Computed values

r2SCAN run on Pca2₁ HfO2 with 6.25% Lu on cation sites, compensated by vacancies on 1.56% of O sites, (111) film at -2% biaxial strain, one quasi-random Hf30Lu2O63 cell, single domain, axis 1 the long one and 3 along the polarization as counted from fluorite (remark: not checked against measurements) finished: piezoelectric modulus d33,f of a laterally clamped film along the surface normal = -2.74 pm/V